Simulation summary

C30H18 (space group C2/c), P = 8 GPa by r2SCAN+D3(BJ) → me* 0.71 m_e
C14H14N4O6 (space group P-1) by HSE06+D3(BJ) (remark: doubtful: the cell isn't fully relaxed) → me* 4.47 m_e
ZnSnSSe (space group P63mc), +0.5% biaxial strain in the (0001) plane by r2SCAN+rVV10 → me* 0.43 m_e
BaGe3Te4 (space group Pm), +1.5% biaxial strain in the (100) plane by GLLB-SC → me* 0.34 m_e
ZrSnS2Se2 (space group P3m1), +1.2% biaxial strain in the (0001) plane by GLLB-SC → me* 0.47 m_e
silicon disulfide (SiS2) (space group I-42d), P = 6 GPa by rSCAN → me* 0.40 m_e
As2S2Se (space group R3m), ε_biax = -0.5% in the (0001) plane by PBEsol+D3 → me* 0.18 m_e
KBaP (space group F-43m), ε_biax = -2.4% in the (110) plane by DFT (LDA) → me* 0.25 m_e
C14H4Br10 (space group P-1), P = 2 GPa by HSE06+D3 → me* 0.62 m_e
cesium hexafluoroaluminate (Cs3AlF6) (space group I4/m) by rMS-RPBEl → me* 0.46 m_e
Zn4As3P5 (space group P1) by DFT (PBEsol) → me* 0.52 m_e
RaZn2P2 (space group P-3m1) by DFT (r2SCAN) (remark: doubtful) → me* 0.40 m_e